First-principles data

Crystal & Symmetry & Case & Method & Remark & Energy of formation [eV per atom] & experiment \\
\hline
Au$_3$Ag$_2$Cu$_7$ intermetallic & P-4m2, No. 115 & - & r2SCAN meta-GGA & doubtful: it includes the strain energy of another functional's geometry & 0.01 & - \\
Zn3SSeTe & P3m1, #156 & - & r2SCAN meta-GGA & doubtful: it includes the strain energy of another functional's geometry & -0.74 & - \\
CsRbAl2BrCl5 & Imm2 & - & MACE-MPA-0 (machine-learned potential) & doubtful: it relaxed to a cell whose proportions differ from the given one's by over 8% & -1.55 & - \\
CsYMoWO$_8$ & P3m1, No. 156 & - & DFT (PBE) & - & -2.54 & - \\
FeSe (iron selenide) & - & free-standing 2D crystal & DFT (PBEsol) & doubtful & -0.29 & - \\
GaScAl$_2$O$_6$ (gallium scandium aluminum oxide) & Pmma, No. 51 & Pmma-type order, 67% pairs of dissimilar atoms & DFT (PBEsol) & - & -2.82 & - \\
Si$_3$C$_2$Ge & P3m1, No. 156 & - & DFT (PBE) & - & 0.06 & - \\
AgInSe$_2$ (silver indium selenide) & I4/mcm, No. 140 & - & DFT (PBEsol) & doubtful: it includes the strain energy of another functional's geometry & -0.16 & AgInSe2 (I-42d): formation enthalpy -241.8 kJ/mol \\
TaWS2Se2 & P3m1 & - & SevenNet-l3i5 (machine-learned potential) & doubtful: it includes the strain energy of another functional's geometry & -0.78 & - \\
CuInSe$_2$ (copper indium selenide) & - & free-standing 2D crystal & PBEsol+D3(BJ) & - & 0.02 & - \\
ZrTiCr$_2$N$_4$ (zirconium titanium chromium nitride) & P2/m, No. 10 & - & WC & doubtful: it includes the strain energy of another functional's geometry & -1.44 & - \\
Fe$_3$Ni$_5$ intermetallic & Pmm2, No. 25 & - & DFT-LDA & doubtful: it includes the strain energy of another functional's geometry & 0.04 & - \\